Simulation summary

BaAl2SnO6 in P4/mmm, at 1.5 GPa; r2SCAN; volume: 11 Å³/atom
zircon-type yttrium arsenate in I4_1/amd; r2SCAN; theoretical smallest direct gap: 4.324 eV
GaSi11 in Cm; LDA; volume: 15 Å³/atom
CFTSe (Cu2FeSnSe4) in I-42m, biaxially strained by +1% in the (001) plane; SevenNet-l3i5 (machine-learned potential); energy relative to the unstrained cell: 0.849 meV/atom; mean in-plane stress, positive in tension: 0.576 GPa